the gas-phase reaction YMe3 + NH3 → YMe2(NH2) + CH4 was studied in ωB97M(2)//PBE0-D3(BJ) (remark: not checked against measurements; the reactants first form a complex; the barrier from the reactants' complex may be much higher), where its single-step enthalpy of the transition state relative to separated reactants at 298 K equals -62.6 kJ mol⁻¹.
Nickel in an interstitial position in zinc blende InP was studied in DD-RSH-CAM (remark: a lower state may be missing; less sure for a partly filled d or f shell; this method missed its lab check), where its (+2/+1) CTL above the VBM equals 0.70 eV and its (+2/+1) CTL below the CBM equals 0.75 eV.
Within DFT (r2SCAN), an In atom (bonded to 6 O at 2.16 to 2.23 Å) in amorphous InGaZnO4 quenched at 270 K/ps (non-defective cell, melt-quench realization 1) (remark: such values missed their lab check, which had only other elements; a learned potential made the glass) is found to have a QCC C_Q for In-115 of 157 MHz and an electric field gradient asymmetry parameter of 0.08.
The reaction Al-O + HF → Al-F + H-O of one molecule with one Al-O bond in amorphous HfAl2O5 (at one 1.88 Å bond picked for a low product, with the attacked Al bonded to 6 O, and the leaving O to 3 Al at angles of 89° and 120° to the bond, before the molecule comes) was studied in r2SCAN+rVV10 (remark: a learned potential made the glass), where its QTAIM charge of the attacked Al center equals 2.51 e and its Bader charge q(O) of the leaving atom equals -1.67 e.
Within r2SCAN+rVV10, polar orthorhombic (Pca21) ZrO2 with Sr on 3.12% of the cation sites and compensating vacancies on 1.56% of the O sites ((111) film at +3% biaxial strain, one quasi-random Zr31SrO63 cell, uniform polarization reversal with the polar and spacer layers swapping roles) is found to have a transition-state volume per cation of 35.02 Å³ and a calculated VBM–CBM gap (at the transition state) of 4.2 eV.
MoO(NH2)Cl4 adsorbed on Mo/N-terminated β-Mo2N(001) was studied in rev-vdW-DF2 (remark: some starts fell apart, so it may be short-lived), where its intramolecular N–H bond length of the adsorbed species equals 1.03 Å and its intramolecular Mo–O bond length of the adsorbed species equals 2.14 Å.
Within PBE0-D3(BJ)//ωB97X-D3(BJ), the gas-phase reaction between SiH3CH3 and SiH2 yielding the insertion product CH3SiH2SiH3 is found to have a molar reaction enthalpy ΔrH at T = 298 K of -245.8 kJ mol⁻¹.
Within ωB97M-V//ωB97X-D3(BJ), the gas-phase dissociation SiCl(OMe)2 → Si(OMe)2 + Cl (remark: not checked against measurements) is found to have a bond dissociation energy at 0 K of 2.60 eV.